Calculated properties

## sodium permanganate (space group P21/c), neutral O-site vacancy (VO) (site 4 of 4), 24 atoms/cell
MS-B86bl results
cell spin magnetic moment: 2 μB
maximum local spin moment: 0.792 μB

## Ga3In2ScN6 (space group P3m1), Pb substitutional on Ga (PbGa) (site 2 of 3), 16.7% Pb doping
DFT (r2SCAN) results
remark: doubtful
cell spin magnetic moment: 0.019 μB
maximum local spin moment: 0.008 μB

## wolframite indium niobate, Ge substitutional on Nb (GeNb), 1/4 substitution
r²SCAN+D3(BJ)-ATM results
cell spin magnetic moment: 1 μB
maximum local spin moment: 0.339 μB

## pyrite-type magnesium peroxide, Ta substitutional on Mg (TaMg), 1/8 substitution
LAK results
cell spin magnetic moment: 3 μB
maximum local spin moment: 0.694 μB

## Sr2Cs2AsSb (space group P4mm), neutral Sr-on-Cs antisite (SrCs) (14-fold site), 24 atoms/cell
mBEEF results
remark: doubtful
cell spin magnetic moment: 0.926 μB

## ordered Zr0.75Ti0.25O2 (space group P-43m), Bi substitutional on Ti (BiTi), 1/4 substitution
DFT (r2SCAN) results
cell spin magnetic moment: 1 μB
maximum local spin moment: 0.157 μB

## RhLiKF6 (space group P312), neutral F-site vacancy (VF), 27 atoms/cell
TASK results
cell spin magnetic moment: 2 μB
maximum local spin moment: 0.710 μB

## Cd2Zn4S3Te3 (space group P3m1), In substituting for Cd (next to 3 S and 1 Te), 1 in 8
HISS results
remark: doubtful
cell spin magnetic moment: 0.500 μB
maximum local spin moment: 0.133 μB

## beta-vanadium(V) oxide, Br substitutional on O (Br_O) (site 5 of 5), 1/20 substitution
r²SCAN+D3(BJ) results
cell spin magnetic moment: 1 μB

## CuGaCr4S8 (space group F-43m), neutral Cr interstitial, 28-atom cell
BEEF-vdW results
remark: not the ground state; doubtful: the moment doesn't fit the electron count, so bands are partly filled on this k-mesh
cell spin magnetic moment: 28.23 μB
maximum local spin moment: 3.514 μB

## baryte (barium sulfate), neutral S-site vacancy (VS), 48 atoms/cell
DFT (r2SCAN) results
cell spin magnetic moment: 6 μB
maximum local spin moment: 1.529 μB

## ZnTiNb2O8 (space group P2), neutral O vacancy (site 2 of 4), 24-atom cell
DFT (PBEsol) results
cell spin magnetic moment: 2 μB
maximum local spin moment: 0.319 μB

## AlGa6P3As4 (space group Cm), neutral As-site vacancy (VAs) (site 1 of 4), 42 atoms/cell
DFT (PBEsol) results
remark: doubtful
cell spin magnetic moment: 0.275 μB
maximum local spin moment: 0.035 μB

## In2Ag2S3Te (space group C2), As substitutional on S (AsS) (site 2 of 2), 1/12 substitution
DFT (LDA) results
cell spin magnetic moment: 0.915 μB
maximum local spin moment: 0.325 μB

## V<sub>3</sub>Al (space group Pm-3n), substitutional bismuth on the aluminum site, 1 in 8
DFT (r2SCAN) results
remark: doubtful
cell spin magnetic moment: 12.15 μB

## Cu2BeSiTe4 (space group I-42m), Mn substitutional on Cu (MnCu), 1/8 substitution
DFT (PBEsol) results
remark: doubtful: the moment doesn't fit the electron count, so bands are partly filled on this k-mesh
cell spin magnetic moment: 4.372 μB
maximum local spin moment: 3.904 μB

## TlCs4Cl5 (space group I4), neutral Tl self-interstitial (Tl_i), 40 atoms/cell
WC results
cell spin magnetic moment: 1 μB
maximum local spin moment: 0.083 μB

## mercury selenide (space group P42/mnm), Ag substitutional on Hg (AgHg), 1/16 substitution
DFT (PBEsol) results
remark: doubtful
cell spin magnetic moment: 0.412 μB
maximum local spin moment: 0.041 μB

## Al7P5As2 (space group Cm), neutral P-on-Al antisite (PAl) (site 2 of 7), 42 atoms/cell
TM results
cell spin magnetic moment: 0.000 μB
maximum local spin moment: 0.000 μB

## phosphorus pentasulfide (space group C2/c), Si substitutional on P (SiP), 1/8 substitution
vdW-DF2 results
cell spin magnetic moment: 1 μB
maximum local spin moment: 0.338 μB

## Ga3InTe2Se2 (space group R3m), Fe substitutional on Ga (FeGa) (next to 1 Ga and 3 Se), 1/12 substitution
rVV10 results
remark: doubtful: the moment doesn't fit the electron count, so bands are partly filled on this k-mesh
cell spin magnetic moment: 3.222 μB
maximum local spin moment: 2.956 μB

## MnNaCs2H6 (space group P-3m1), neutral Na-site vacancy (VNa), 60 atoms/cell
MGGAC results
cell spin magnetic moment: 13 μB
maximum local spin moment: 2.642 μB

## α-triphosphorus pentanitride (space group C2/c), O substitutional on N (ON) (site 2 of 3), 1/20 substitution
BLYP results
cell spin magnetic moment: 1 μB
maximum local spin moment: 0.252 μB

## Rb2KInF6 (space group I4/m), Pb substituting for In, 1 in 4
TASK results
cell spin magnetic moment: 1.005 μB
maximum local spin moment: 0.371 μB

## CrZr3Hf2N6 (space group P-3m1), Sc substitutional on Zr (ScZr) (site 2 of 2), 1/9 substitution
hybrid DFT (HSE06) results
remark: doubtful
cell spin magnetic moment: 5.402 μB

## wurtzite-stannite HgCu2SiS4, Sb substitutional on Hg (SbHg), 1/4 substitution
DFT (LDA) results
cell spin magnetic moment: 0.925 μB
maximum local spin moment: 0.214 μB

## TiC2O6 (space group P21/c), Bi substitutional on Ti (BiTi), 1/4 substitution
EV93 results
cell spin magnetic moment: 1.001 μB
maximum local spin moment: 0.142 μB

## VBaKF6 (space group P3m1), neutral Cu interstitial (Cu_i), 27 atoms/cell
WC results
cell spin magnetic moment: 7 μB
maximum local spin moment: 2.234 μB

## Cu3Gd3Sb4 (space group I-43d), Sn substitutional on Sb (SnSb), 1/16 substitution
hybrid DFT (HSE06) results
cell spin magnetic moment: 85 μB
maximum local spin moment: 6.919 μB

## ZnCd5S3Se3 (space group Cm), neutral Cd-site vacancy (VCd) (site 2 of 5), 24 atoms/cell
hybrid DFT (HSE06) results
remark: doubtful
cell spin magnetic moment: 2 μB

## 6H-perovskite Ru2CaBa3O9, Te substitutional on Ru (TeRu), 1/4 substitution
DFT (r2SCAN) results
remark: not the ground state
cell spin magnetic moment: 8 μB
maximum local spin moment: 1.581 μB

## 15R-silicon carbide, Pt substitutional on Si (PtSi) (site 4 of 5), 1/35 substitution
TASK results
cell spin magnetic moment: 2 μB
maximum local spin moment: 0.632 μB